Computed values

[r2SCAN+rVV10] AgInO2(01-12)/CdSiAs2(110): work of separation = 1.27 J/m², shortest distance across = 1.61 Å, interface dipole = -0.50 eV
[r2SCAN+rVV10] Ti2N(110)/Nb2AlC(10-10): work of separation = 3.60 J/m², shortest distance across = 2.12 Å, contact potential = -0.79 eV
[r2SCAN+rVV10] RbLaS2(0001)/trigonal Si3N4(10-10): work of separation = 1.44 J/m², shortest distance across = 2.18 Å, interface dipole = -4.67 eV
[r2SCAN+rVV10] BaNb7O9(001)/Sb2Se3(100) (remark: this method failed a lab check: work of separation): work of separation = 0.68 J/m²
[r2SCAN+rVV10] AgGaSe2(103)/CuGaTe2(103): work of separation = 1.30 J/m², shortest distance across = 2.43 Å, interface dipole = 0.65 eV
[r2SCAN+rVV10] TiAl3(001)/SrGa4(112): work of separation = 2.33 J/m², shortest distance across = 2.65 Å, contact potential = 0.46 eV
[r2SCAN+rVV10] ScRh3(100)/BiOCl(001) (remark: this method failed a lab check: work of separation): work of separation = 0.88 J/m²
[r2SCAN+rVV10] Sc3InN(110)/HfS3(001) (remark: this method failed a lab check: work of separation): work of separation = 2.26 J/m²